First-principles data

We ran HISS on O at an interstitial site in amorphous In-Ga-Zn oxide (In:Ga:Zn = 2:3:1 at. ratio) (site that relaxes to a peroxide ion in charge state 0, with one O bonded to Ga at 1.90 Å and In at 2.16 Å and the second O to Ga at 1.94 Å and Zn at 2.18 Å) (remark: a learned potential made the glass; not checked against measurements, and a related check on crystals missed; one site in one model; includes a lasting rearrangement of the glass) and found that its transition level below conduction band (0/-2) is 1.79 eV and its transition level above valence band (0/-2) is 1.77 eV.